A pair made of a fluorine-for-oxygen substitution and a vacancy on the oxygen sublattice in alpha-Al2O3 [R-3c] (net magnetization 1 μB (q = +2), 0 μB (q = +1)) was studied in DFT-HSE06 (remark: the pair isn't bound at some charges; such values missed their lab check), where its emission bandwidth at 0 K for electron capture by a center of charge +2 equals 0.75 eV and its spectral width of the emission at T = 0 K (h⁺ capture, initial q = +1) equals 0.78 eV. Within DFT-HSE06, a pair made of a vacancy on the oxygen sublattice and hydrogen at an interstitial site in α-quartz O2Si (net magnetization 0 μB (q = +3), 1 μB (q = +2)) (remark: one charge is never the lowest (negative U); the pair isn't bound at some charges; an unsure charge correction; such values missed their lab check) is found to have a spectral width of the emission at T = 0 K (h⁺ capture, initial q = +2) of 0.65 eV. A pair made of a boron-for-aluminum substitution and hydrogen at an interstitial site in AlN (spin magnetic moments of 1 and 0 μB in charge states 0 and -1, respectively, metastable in charge state 0) was studied in HISS (remark: one charge is never the lowest (negative U); such values missed their lab check), where its emission bandwidth at 0 K for electron capture by a center of charge 0 equals 0.62 eV and its spectral width of the emission at T = 0 K (h⁺ capture, initial q = -1) equals 0.61 eV. Within DFT-HSE06, a beryllium-for-silicon substitution in zinc-blende CSi (net magnetization 1 μB (q = -1), 0 μB (q = -2)) (remark: such values missed their lab check) is found to have a spectral width of the emission at T = 0 K (h⁺ capture, initial q = -2) of 0.39 eV. Within DFT-HSE06, a pair made of a cadmium-for-gallium substitution and a vacancy on the gallium sublattice in GaN (net magnetization 1 μB (q = +1), 0 μB (q = 0)) (remark: the same atoms are lower as another defect; such values missed their lab check) is found to have an emission bandwidth at 0 K for electron capture by a center of charge +1 of 0.42 eV and a spectral width of the emission at T = 0 K (h⁺ capture, initial q = 0) of 0.32 eV. Within DFT-r2SCAN, a pair made of substitutional germanium and carbon at an interstitial site in Si (net magnetization 0 μB (q = 0), 1 μB (q = -1)) (remark: such values missed their lab check) is found to have a spectral width of the emission at T = 0 K (h⁺ capture, initial q = -1) of 0.14 eV. Within DD-r²SCAN, a pair made of a tantalum-for-hafnium substitution and hydrogen at an interstitial site in monoclinic HfO2 [P21/c] (net magnetization 0 μB (q = 0), 1 μB (q = -1)) (remark: the host also self-traps holes; such values missed their lab check) is found to have a spectral width of the emission at T = 0 K (h⁺ capture, initial q = -1) of 0.53 eV. Within DFT-r2SCAN, a pair made of a hafnium-for-gallium substitution and a vacancy on the gallium sublattice in beta-Ga2O3 (Ga sites with 4 O ligands, mean bond length 1.84 Å, and 4 O ligands, mean bond length 1.84 Å, net spin moment 1 μB when the charge is -1 and 0 μB when it is -2, metastable geometry at charge -2) (remark: it has rearranged away from the named sites; one charge is never the lowest (negative U); the host also self-traps holes; such values missed their lab check) is found to have a spectral width of the emission at T = 0 K (h⁺ capture, initial q = -2) of 0.40 eV. Within HISS, a pair made of a sulfur-for-arsenic substitution and hydrogen at an interstitial site in AsGa (spin magnetic moments of 0 and 1 μB in charge states +2 and +1, respectively, metastable in charge state +2) (remark: one charge is never the lowest (negative U); the pair isn't bound at some charges; such values missed their lab check) is found to have an emission bandwidth at 0 K for electron capture by a center of charge +2 of 0.15 eV. Within HISS, a vacancy of O next to interstitial H in HfZrO4 [Pc] (on the O site with 2 Hf + 1 Zr neighbours at a mean 2.11 Å, net spin 0 μB at charge +3 and 1 μB at charge +2) (remark: one charge is never the lowest (negative U); the pair isn't bound at some charges; such values missed their lab check) is found to have an emission bandwidth at 0 K for electron capture by a center of charge +3 of 0.50 eV. A lanthanum-for-calcium substitution in cubic CaF2 (net magnetization 0 μB (q = +1), 1 μB (q = 0)) was studied in DD-r²SCAN (remark: such values missed their lab check), where its spectral width of the emission at T = 0 K (h⁺ capture, initial q = 0) equals 0.64 eV. A copper-for-silicon substitution in sinoite (N2OSi2) (net magnetization 3 μB (q = 0), 2 μB (q = -1)) was studied in DD-r²SCAN (remark: such values missed their lab check), where its emission bandwidth at 0 K for electron capture by a center of charge 0 equals 0.62 eV and its spectral width of the emission at T = 0 K (h⁺ capture, initial q = -1) equals 0.55 eV.